DFT results

Cs4BaSr3Sb3AsO12 in P3 by r²SCAN => formation enthalpy -2.16 eV/atom
Cs5SiBiAs2 in Pnma by r²SCAN => volume per atom 41.7 Å³/atom
HfW3O8 in No. 156, temperature: 300 by Boltzmann equation in r2SCAN => average lattice thermal conductivity at 300 K (r2SCAN) 15.0 W/m·K, κ_lat along the lowest-conductivity axis (T = 300 K, BTE, r²SCAN) 11.72 W/m·K, κ_ph anisotropy ratio (max/min, 300 K, r2SCAN-BTE) 1.42, r2SCAN Boltzmann-equation mean phonon linewidth relative to frequency at 300 K 0.81 %, wave-like tunneling fraction of the lattice thermal conductivity at 300 K from the Boltzmann transport equation with r2SCAN 1.27 %
Y3HfInAlSi4 in Pm by r²SCAN => formation enthalpy -0.66 eV/atom
calcium chloride iodide (CaICl) in No. 12 by HSE06 with spin-orbit coupling where it matters, at 300 K => electron density-of-states effective mass (HSE06) 1.53 m0
Be4MoO7 in P63mc, temperature: 300 by Boltzmann equation in r2SCAN => average lattice thermal conductivity at 300 K (r2SCAN) 29.3 W/m·K, κ_lat along the lowest-conductivity axis (T = 300 K, BTE, r²SCAN) 28.24 W/m·K, κ_ph anisotropy ratio (max/min, 300 K, r2SCAN-BTE) 1.11, average frequency-normalised phonon broadening at 300 K at the r2SCAN level 0.7 %, wave-like tunneling fraction of the lattice thermal conductivity at 300 K from the Boltzmann transport equation with r2SCAN 1.76 %
Li2Ba3Zr(PO4)4 in No. 2 by HSE06 (remark: with a line 87% as strong at 1096 cm⁻¹) => position of the strongest IR peak (HSE06) 968 cm-1
LaFe6Pd2TlSb24 in No. 3 by PBEsol => volume per atom 22.4 Å³/atom
PrAgO2 in No. 166 by r2SCAN+rVV10 => volume per atom 18.8 Å³/atom
LiAg3Ti2Se6 in No. 157 by r2SCAN+rVV10 => crystal density 5.73 g/cc, E_hull (compound itself excluded from the hull) 79 meV/atom, cohesive energy 3.90 eV/atom
magnesium heptaboride (MgB7) in No. 74 by r2SCAN+rVV10 => crystal density 2.64 g/cc, E_hull (compound itself excluded from the hull) -32 meV/atom, cohesive energy 5.90 eV/atom; vs experiment: density = 2.59 g/cm³ (MgAlB14 type, powder)
Pt2TiO6 in P321, temperature: 300 by r2SCAN+U => r²SCAN+U Boltzmann transport lattice thermal conductivity κ_lat along [001] at 300 K 33.35 W/m·K
Ba2Au3Zn in Fmmm by r²SCAN => formation enthalpy -0.71 eV/atom
SrYNiH5 in P21/m by r2SCAN with the gap of HSE06, with independent particles => imaginary refractive index k of the film at 193 nm 1.35, index of refraction of the film at 193 nm 2.06
Li2HfAs2 in No. 164 by HSEsol => calculated bandgap energy 0.00 eV
Ac2Ti2O7 in No. 74 by r²SCAN => net magnetic moment μ 0.00 Bohr magnetons per atom
Hg3AlSn2F9 in C2/m, (10-1) surface by r²SCAN => surface formation energy 0.07 J/m2
Hf3Zr2C2 in No. 156 by PBEsol => net magnetic moment μ 0.00 Bohr magnetons per atom
sulfur (S) in No. 148, (41-50) surface plane by r2SCAN+rVV10 => surface formation energy 0.19 J/m2
Ti4N4IBr3 in No. 99, wavelength: 850, thickness: 1500, diameter: 30, bias: 3, gap: HSE06, bands: hse06 by HSE06, with r2SCAN's spin-orbit correction => calculated photodiode band gap 0.80 eV
Rb2Ge2O3 in No. 199 by r2SCAN+rVV10 => bulk modulus 36 GPa
LiBeP in No. 186 by r2SCAN+rVV10 => bulk modulus 80 GPa
Au2Sn in No. 164 by r2SCAN+rVV10 => volume per atom 21.6 Å³/atom
Ag4Au3Cd4 in No. 71 by r²SCAN => volume per atom 18.3 Å³/atom